orthorhombic Tl2TiS4 (Pbca) / r²SCAN+rVV10 / normalized first moment of the occupied S 3p projected density of states about the VBM -2.62 eV
monoclinic CsCoZrSe3 (P21/m) / r²SCAN+rVV10 / normalized first moment of the occupied Se 4p projected density of states about the VBM -3.24 eV
trigonal KMgAsI6 (P312) / r²SCAN+rVV10 / normalized first moment of the occupied I 5p projected density of states about the VBM -1.26 eV
NaUBrCl4 (C2/m) / r²SCAN+U / normalized first moment of the occupied Cl 3p projected density of states about the VBM -2.27 eV